{"compound": "Si3C(11-20) surface", "space_group": "R3m", "system": "film thickness 5.1 Å", "method": "PBE", "work function [eV]": 5.02}